DFT results

formula & case & functional & remark & result \\
\hline
InGaZnO4 (amorphous, quench rate = 270 K/ps) & Ga atom (neighbours O at 1.80, 1.88 and 1.89 Å; H at 1.61 Å; nearest metal Zn at 2.88 Å; 1.61 Å from the defect) at an O vacancy holding one H (charge +1; as H on metal; the missing O was bonded to 1 In and 2 Ga; nearest metals Ga at 1.8 Å, Ga at 2.0 Å, In at 2.5 Å, In at 3.2 Å and Zn at 3.2 Å) & r2SCAN meta-GGA & such values missed their lab check; a learned potential made the glass; includes a lasting rearrangement of the glass & NQCC C_Q for Ga-71 -6.4 MHz; EFG asymmetry parameter η 0.37 \\
amorphous Ga2O3 & Ga atom (bonded to 4 O; 2.46 Å from the defect) at an O vacancy (charge 0; the missing O was bonded to 3 Ga; nearest metals Ga at 1.2 Å, Ga at 1.9 Å, Ga at 2.5 Å, Ga at 3.3 Å and Ga at 3.4 Å) & LAK on r2SCAN geometries & such values missed their lab check; a learned potential made the glass; includes a lasting rearrangement of the glass & NQCC C_Q for Ga-71 -15.7 MHz \\
amorphous indium-gallium oxide (1:1 In:Ga) & Ga atom (bonded to 5 O at 1.86 to 2.00 Å), non-defective cell, melt-quench realization 2 & r2SCAN with semicore states & such values missed their lab check; a learned potential made the glass & NQCC C_Q for Ga-71 21.1 MHz \\
amorphous In-Ga-Zn-O (In:Ga:Zn = 1:3:2) & Ga atom (bonded to 4 O at 1.84 to 1.95 Å), non-defective cell, melt-quench realization 3 & LAK on r2SCAN geometries & such values missed their lab check; a learned potential made the glass & NQCC C_Q for Ga-71 18.8 MHz \\
amorphous In-Ga-Zn-O (In:Ga:Zn = 2:1:1) & Ga atom (bonded to 5 O; 2.60 Å from the defect) at interstitial H (charge -1; as a hydroxyl; nearest metals Ga at 2.4 Å, Zn at 2.6 Å, Ga at 2.6 Å, Ga at 2.6 Å and In at 2.9 Å) & HSE06 on r2SCAN geometries & such values missed their lab check; a learned potential made the glass; the structure isn't a minimum in HSE06; metals trap two of the electrons, and in HSE06 such forms are almost never as stable as charge +1; includes a lasting rearrangement of the glass & NQCC C_Q for Ga-71 -5.3 MHz \\
amorphous In-Ga-Zn-O (In:Ga:Zn = 5:1:6) & Ga atom (bonded to 5 O; to 4 O without the defect; 2.53 Å from the defect) at interstitial H (charge -1; as a hydroxyl; nearest metals Zn at 2.4 Å, Ga at 2.5 Å, Zn at 2.6 Å, In at 2.8 Å and In at 3.0 Å) & r2SCAN meta-GGA & such values missed their lab check; a learned potential made the glass; it may ionize in a larger cell; metals trap two of the electrons, and in HSE06 such forms are almost never as stable as charge +1 & NQCC C_Q for Ga-71 18.2 MHz; EFG asymmetry parameter η 0.20 \\
amorphous In-Ga oxide (In:Ga = 1:5) & Ga atom (neighbours O at 1.88, 1.93, 2.00 and 2.16 Å; H at 1.55 Å; nearest metal Ga at 2.83 Å; 1.55 Å from the defect) at an O vacancy holding two H (charge +2; as one H on metal and a hydroxyl; the missing O was bonded to 3 Ga; nearest metals Ga at 2.0 Å, Ga at 2.2 Å, Ga at 2.6 Å, Ga at 3.2 Å and Ga at 3.4 Å) & LAK on r2SCAN geometries & such values missed their lab check; a learned potential made the glass & NQCC C_Q for Ga-71 -39.8 MHz; EFG asymmetry parameter η 0.30 \\
amorphous In-Ga-Zn-O (In:Ga:Zn = 3:2:1) & Ga atom (bonded to 4 O; 2.60 Å from the defect) at interstitial H (charge -1; as a hydroxyl; nearest metals Ga at 2.3 Å, Zn at 2.5 Å, Ga at 2.6 Å, In at 2.8 Å and In at 2.8 Å) & r2SCAN meta-GGA & such values missed their lab check; a learned potential made the glass; metals trap two of the electrons, and in HSE06 such forms are almost never as stable as charge +1; includes a lasting rearrangement of the glass & NQCC C_Q for Ga-71 -20.3 MHz; EFG asymmetry parameter η 0.56 \\